Crystal & Method & Remark & E$_v$(InP) - E$_v$(AlInAs$_2$) [eV] & E$_c$(InP) - E$_c$(AlInAs$_2$) [eV] \\
\hline
film of InP(110) (F$\bar{4}$3m) on AlInAs$_2$(112) (P$\bar{4}$m2) [zincblende (110)], lattice match 2 & hybrid DFT (HSE06) & not checked against measurements & -0.23 & -0.25 \\